DFT results

clausthalite (PbSe) was studied in r2SCAN0, where its ΔH_f equals -0.69 eV/atom. Experimentally, PbSe (Fm-3m) has a formation enthalpy of -24.6 kcal/mol (298 K).
Within r2SCAN, sillenite Bi12GeO20 is found to have a ΔH_f of -1.36 eV/atom.
CsDyCdSe3 (Cmcm) was studied in revPBE, where its ΔH_f equals -1.34 eV/atom.
CaTa4O11 (P6322) was studied in BLYP, where its ΔH_f equals -3.11 eV/atom.